| crystal | space group | functional | result |
|---|---|---|---|
| Fr2 Pb1 Tl3 | C2/c | r²SCAN | total DOS at the Fermi energy calculated with SOC 0.58 per eV per atom |
| Cu1 Sn3 Sr1 | I4mm | r²SCAN | total DOS at the Fermi energy calculated with SOC 0.26 per eV per atom |
| Ir1 Li2 Mg1 | P-43m | r²SCAN | total DOS at the Fermi energy calculated with SOC 0.36 per eV per atom; cohesive energy per atom with spin-orbit coupling (SOC) 2.94 eV/atom |
| Ag1 Pt2 Sr6 | P-31m | r²SCAN | total DOS at the Fermi energy calculated with SOC 0.54 per eV per atom |
| Ir1 Na1 O6 Pt1 | P-31c | r²SCAN | total DOS at the Fermi energy calculated with SOC 0.45 per eV per atom; cohesive energy per atom with spin-orbit coupling (SOC) 4.13 eV/atom |
| Rh6 Sb3 Si1 Sr1 | P-6m2 | r²SCAN | total DOS at the Fermi energy calculated with SOC 0.37 per eV per atom |
| Cs2 O12 Pa1 Pt3 | R-3m | r²SCAN | total DOS at the Fermi energy calculated with SOC 0.46 per eV per atom |
| Co1 Hf5 Rh4 | P4/mmm | r²SCAN | total DOS at the Fermi energy calculated with SOC 0.66 per eV per atom; cohesive energy per atom with spin-orbit coupling (SOC) 6.37 eV/atom |
| TaPd5 | Cmmm | r²SCAN | total DOS at the Fermi energy calculated with SOC 0.48 per eV per atom |
| Bi1 Pd6 Zn1 | P4/mmm | r²SCAN | total DOS at the Fermi energy calculated with SOC 0.73 per eV per atom |
| ScMgRhPt | F-43m | r²SCAN | total DOS at the Fermi energy calculated with SOC 0.27 per eV per atom; cohesive energy per atom with spin-orbit coupling (SOC) 5.03 eV/atom |
| Pu1 Rb3 Se6 Th2 | C2/m | r²SCAN+rVV10 | total DOS at the Fermi energy calculated with SOC 0.40 per eV per atom |
| La1 Ni1 Rh2 Sc2 Sn3 | Amm2 | r²SCAN | total DOS at the Fermi energy calculated with SOC 0.45 per eV per atom |
| Co3 Pt4 V2 | C2/m | r²SCAN | total DOS at the Fermi energy calculated with SOC 0.79 per eV per atom; cohesive energy per atom with spin-orbit coupling (SOC) 5.21 eV/atom |
| ordered Ta0.75Nb0.25Cr2 | P3m1 | r²SCAN | total DOS at the Fermi energy calculated with SOC 0.82 per eV per atom; cohesive energy per atom with spin-orbit coupling (SOC) 4.64 eV/atom |
| Ti1 W3 | Fm-3m | r²SCAN | total DOS at the Fermi energy calculated with SOC 0.80 per eV per atom; cohesive energy per atom with spin-orbit coupling (SOC) 6.89 eV/atom |
| Cl6 Se2 Tl1 | C2/c | r²SCAN+rVV10 | total DOS at the Fermi energy calculated with SOC 0.24 per eV per atom |
| La6 Ni1 Sn2 | Fm-3m | r²SCAN | total DOS at the Fermi energy calculated with SOC 0.87 per eV per atom |
| As4 Cu1 La2 Pt3 | P-4m2 | r²SCAN | total DOS at the Fermi energy calculated with SOC 0.26 per eV per atom |
| Au3 Ba2 In4 Mg1 | P-4m2 | r²SCAN | total DOS at the Fermi energy calculated with SOC 0.56 per eV per atom |
| Cr1 Ir8 | I4/mmm | r²SCAN | total DOS at the Fermi energy calculated with SOC 0.81 per eV per atom; cohesive energy per atom with spin-orbit coupling (SOC) 6.16 eV/atom |
| Sr2CaBiO6 | P21/c | r²SCAN | total DOS at the Fermi energy calculated with SOC 0.48 per eV per atom |
| Bi1 Cu1 Ni1 O4 | Imma | r²SCAN+U | total DOS at the Fermi energy calculated with SOC 0.19 per eV per atom |
| Au3 Ge1 Sr4 | Pmm2 | r²SCAN | total DOS at the Fermi energy calculated with SOC 0.72 per eV per atom |